Compound & System & Method & Result \\
\hline
product complex (PC) of the gas-phase ligand-exchange reaction VCl4 + Al(N(CH3)2)3 ⟶ V(N(CH3)2)Cl3 + Al(N(CH3)2)2Cl & doublet state & ωB97X-D3(BJ) & interatomic distance R(V-Cl) for the bond cleaved during the reaction 4.04 Å; Mayer bond index of the V-Cl bond that the reaction cleaves 0.00; interatomic distance R(Al-N) for the bond cleaved during the reaction 3.51 Å; Mayer bond index of the Al-N bond that the reaction cleaves 0.00; r_V–N (bond formed during the reaction) 1.78 Å; V–N Mayer BO (bond made in the reaction) 1.33 \\
the gas-phase ligand exchange VCl4 + Al(C2H5)3 → V(C2H5)Cl3 + Al(C2H5)2Cl & - & ωB97X-D3(BJ) & reacting V-Cl bond length in reactant 1 2.12 Å; Mayer's bond order for the reacting vanadium-chlorine bond in the first-listed reactant 1.20; q_Hirshfeld(V) in the first reactant 0.34 e; R_Al–C (reacting bond in reactant 2) 1.96 Å; Mayer bond order (MBO) of the reactive Al–C bond in the second reactant 1.03; Al Hirshfeld charge (reactant 2) 0.57 e \\